Computed values

At the r²SCAN on HSE06 geometries level, a nitrogen–niobium defect pair (Nᵢ–Nb_Hf) in baddeleyite-type HfO₂ (charge +1, spin 1/2, about C1 symmetry, nucleus: N with 1 O at 1.33 Å, 1 Nb at 2.09 Å and 2 Hf at 2.21 to 2.46 Å, part of the defect and with the most spin) (remark: this charge is never the stable one) shows a ∫(ρ↑ − ρ↓) dV over the atom's Voronoi cell of 0.535 electrons.